Computed values

Within rev-vdW-DF2, the saddle point for H migration into the Ni/Si-terminated (010) surface of NiSi (axes b < a < c, the most weakly bound atom of an adsorbed layer of 10.4 H atoms/nm² (6 per cell), with the others left on the surface, between its most stable site up to 2.15 Å deep and that 2.15 to 4.3 Å deep) is found to have a height of H above the clean surface's top atoms of -2.46 Å, a distance from H to the nearest Ni of 1.55 Å, a distance from H to the nearest Si of 1.92 Å, a distance from H to the nearest other H of the layer of 4.46 Å and a Bader charge of H of -0.29 e.

Within rev-vdW-DF2, subsurface interstitial H under the Mo(111) surface (1.9 H atoms/nm², most stable site 2.15 to 4.3 Å deep) is found to have a height of H above the clean surface's top atoms of -4.70 Å, a distance from H to the nearest Mo of 1.84 Å and a Bader charge of H of -0.49 e.

the TS for inward diffusion of H into FM Ni(111) (adsorbed H at 14.7 nm⁻² (7/cell), least-bound atom only, rest left on the surface, connecting its best site in the top 2.15 Å with its best site 2.15–4.3 Å into the slab) was studied in rev-vdW-DF2, where its height of H above the clean surface's top atoms equals -1.94 Å, its distance from H to the nearest Ni equals 1.54 Å, its distance from H to the nearest other H of the layer equals 3.24 Å, its Bader charge of H equals -0.19 e and its change in the slab's magnetic moment equals -3.9 μB.